fully passivated Ge(100)-2×1 with one SH on each dimer atom along one side of the row and one H on each along the other, band of the rock of CH3 bonded to Si (mixed with the antisymmetric Si-C stretch of CH3 bonded to Si; the 3rd highest in wavenumber of 3 such; 3 modes per cell) at the reacting site after the step S-H* + SiMe3(NMe2) → S-SiMe3* + HNMe2, lateral cell size 1.3 nm²
functional: r2SCAN+rVV10
remark: the product may have lower forms
intensity-weighted harmonic frequency ΣI_iω_i/ΣI_i: 688 cm^-1
harmonic band position after H → D exchange: 531 cm^-1

clean Ir(111) single-crystal surface, ordered monolayer of the phosphonic acid C11H26NO3P (R-PO(OH)2 → RPO3H* + ½ H2, R = 11-aminoundecyl), molecular coverage 4.49 nm⁻², 2 per periodic cell
functional: rev-vdW-DF2
remark: this kind of calculation missed its lab check; such tilts were far too large
mean θ_tilt (tail axis to surface normal): 36.5 °

a-In-Zn-O (cation ratio In:Zn = 1:1), In atom (bonded to 6 O; 2.72 Å from the defect) at interstitial H (charge -1; as a hydroxyl; nearest metals In at 2.6 Å, In at 2.7 Å, In at 3.2 Å, In at 3.2 Å and In at 3.4 Å)
functional: LAK on r2SCAN geometries
remark: such values missed their lab check, which had only other elements; a learned potential made the glass; it may ionize in a larger cell; metals trap two of the electrons, and in HSE06 such forms are almost never as stable as charge +1
¹¹⁵In quadrupole coupling C_Q (eQV_zz/h): -174 MHz

α-quartz silica [P3_221, no. 154], P on the Si site paired with S on the O site, charge 0, spin 1/2, about C1 symmetry, nucleus: P with 3 O at 1.59 to 1.63 Å and 1 S at 2.23 Å, part of the defect and with the most spin
functional: r2SCAN on HSE06 geometries
remark: this charge is never the stable one
spin density integrated over the atom's Voronoi cell: 0.407 electrons

clean (-111) surface of monoclinic HfO2, recoil ejection of O from the surface, θ = 50° from the outward normal, φ random over open azimuths, highest atom O with 2 O-Hf surface bonds, 1.31 nm² cell, T = 0 K
functional: PBEsol on r2SCAN geometries
remark: not checked against measurements
frozen-geometry removal energy E_rem of neutral O: 10.19 eV

NbF5(ads) → NbF4(ads) + F(ads) on Si-terminated NbSi2(10-12), CH3-precovered at 6.5 nm⁻², simulation cell of 1.53 nm² in the surface plane
functional: r2SCAN+rVV10//rev-vdW-DF2
remark: the same calculation in rev-vdW-DF2 missed its lab check on clean surfaces' barriers; the surface itself rearranges; the layer rearranges into a higher form than its reference, and a lower one may exist; may include a further rebuilding of the surface; only an estimate, as no saddle converged; it binds differently on the clean surface
transition-state destabilisation relative to the clean surface, both energies referenced to the gas (positive = less stable): 1.38 eV

gaseous SnCl2Br2, name: dibromodichlorotin
functional: binary-encounter-Bethe (BEB) theory on G0W0 levels//ωB97X-D3(BJ)
remark: not checked against measurements
total electron-impact ionization cross section at 12 eV: 0.200 Å²
total electron-impact ionization cross section at 15 eV: 2.91 Å²
total electron-impact ionization cross section at 20 eV: 7.70 Å²
total electron-impact ionization cross section at 30 eV: 13.6 Å²
total electron-impact ionization cross section at 50 eV: 17.8 Å²
total electron-impact ionization cross section at 70 eV: 18.1 Å²

bond-breaking step MoCl5* → MoCl4* + Cl* on aluminum-precovered molybdenum (321), 5.4 Al nm⁻², simulation cell of 1.11 nm² in the surface plane
functional: rev-vdW-DF2
molybdenum-chlorine distance in the activated complex (bond being broken): 2.87 Å
modulus of the imaginary harmonic frequency of the transition structure on a rigid slab: 43 cm^-1
q_Bader(ads) at the TS: -2.13 e
ZPE correction to E_a,fwd: 0.00 eV

Si3N4/GaN (polar faces), N atom (bonded to 1 H at 1.01 Å and 3 Ga at 1.95 to 1.97 Å; bonded to the added H; 6.2 Å into the GaN from the interface at the N face (000-1) of GaN) at interstitial H (charge +1; 5.2 Å into the GaN from the interface at the N face (000-1) of GaN) in a stack
functional: r2SCAN ΔSCF on HSE06 geometries
remark: atoms' shifts narrowly missed their lab check; one small model of the interface
N 1s core-level shift relative to the mean binding energy inside defect-free GaN: 1.35 eV

wurtzite ZnS doped with 4.17% Cd on the cation sites, fully relaxed Zn46Cd2S48 supercell, one special quasi-random structure
functional: HSE06
remark: this method missed its lab check
calculated energy band gap (counting any defect levels): 3.3 eV

NiSi(010) (clean surface, Pnma indexing, b = shortest axis), Mg atom (bonded to 5 C, and to 2 Ni and Si of the surface) of adsorbed MgCp2 (with a ligand detached from its metal), surface coverage 0.89 nm⁻²
functional: r2SCAN on r2SCAN+rVV10 geometries
remark: the thin slab distorts; the surface is metastable, as it has a lower form; partly dissociated, with a bond stretched by over 18%; at best metastable, as a reacted form is lower
Bader charge on Mg in the ground state: 1.59 e
final-state Bader charge of Mg, including the core-hole charge: 1.36 e
number of electrons gained by the adsorbate on core-hole formation from Bader analysis, which overestimates the charge transfer: 1.11

amorphous indium gallium zinc oxide with an atomic ratio of In:Ga:Zn = 3:1:1, O atom (bonded to 2 In and 2 Zn at 1.99 to 2.14 Å), sample 7, generated by quenching, no defect introduced
functional: r2SCAN
remark: such values missed their lab check; a learned potential made the glass; the sign means little, as η is near 1
¹⁷O C_Q: 2.47 MHz
asymmetry parameter of the nuclear quadrupole interaction: 0.91

ordered Mg0.5Zn0.5O [Pmc2_1, no. 26], Mn on the Mg site, alloy with an ordered atomic arrangement
functional: DD-RSH-CAM
remark: this method missed its lab check on levels
ZPL of the conduction-band-to-defect transition (initial charge state +1): 3.34 eV
relaxation energy for electron capture in charge state +1: 1.59 eV
mean energy of the phonons coupled to electron capture by a center of charge +1: 78 meV
Huang–Rhys factor (lower bound) for electron capture in the +1 charge state: 20.5
classical barrier height E_b for radiationless electron capture at defect charge +1: 0.48 eV
emission peak energy for radiative electron capture in charge state +1: 1.75 eV

hydroxylated α-Al2O3(0001) surface (15.3 bridging OH nm⁻²), reaction O-AlMeCl* + O3 → O-AlCl(OOOMe)* (oxidant's insertion; following O-H* + AlMe2Cl → O-AlMeCl* + CH4; the grafted Al is bonded to one O and two OH of the surface), 1.37 nm² slab cell
functional: transition-state theory on RPBE//r2SCAN+rVV10
remark: not checked against measurements; a barrierless path may exist; a higher saddle may lie on the way; its electronic state is in doubt; one determinant describes ozone poorly; the saddle covers only a later part of the step
log10 k_IS→TS (k in s⁻¹, IS = start of the path) at 100 °C: 9.8
log10 k_IS→TS (k in s⁻¹, IS = start of the path) at 200 °C: 10.1
log10 k_IS→TS (k in s⁻¹, IS = start of the path) at 300 °C: 10.4
log10 k_IS→TS (k in s⁻¹, IS = start of the path) at 400 °C: 10.5

Al(Me-amd)Cl2 adsorbed on Al-terminated NiAl(100), Me-amd: N,N'-dimethylacetamidinate
functional: detailed balance with unit sticking on RPBE//rev-vdW-DF2
remark: the same calculation in rev-vdW-DF2 missed its lab check on binding energies
log10 k_des (s⁻¹) at 200 °C: 6.0
log10 k_des (s⁻¹) at 300 °C: 8.7
log10 k_des (s⁻¹) at 400 °C: 10.6

aqueous-phase Si–O bond-breaking reaction between H3PO4 and SiF3-OH, 3 additional explicit water molecules, 1 M etchant, associative mechanism
functional: ωB97M-V/SMD//B3LYP-D4
remark: this method missed its lab check; rough, as its top isn't a saddle
overall free-energy barrier ΔG‡ (25 °C, largest climb from the reactants or any earlier minimum): 42.0 kJ mol⁻¹
per-bond log10 TST rate (rate in s⁻¹) for 1 M etchant at T = 25 °C: 5.4
Eyring log(k_2/M⁻¹ s⁻¹) per bond at 25 °C and infinite dilution: 5.4